Calculated properties

Co5NiPt2 (Pbam) / r2SCAN meta-GGA / average Bader charge of Co 0.33 e / average Bader charge of Ni 0.12 e / average Bader charge of Pt -0.90 e